{"compound": "nitrogen substituting for oxygen in amorphous InGaZnO₄ with a low density of 5.53 g/cm³", "system": "charge +1, as N bonded to an O, with O bonded to Ga at 1.88 Å, In at 2.27 Å, Zn at 2.46 Å, Zn at 2.49 Å, and N bonded to Zn at 1.92 Å, Zn at 1.96 Å, Ga at 2.04 Å", "method": "r2SCAN", "remark": "a learned potential made the glass", "O–N bond length [Å]": 1.569, "highest harmonic wavenumber of the defect with the host atoms frozen [cm^-1]": 734, "QTAIM charge of that O atom [e]": -0.94, "QTAIM charge of that N atom [e]": -0.88}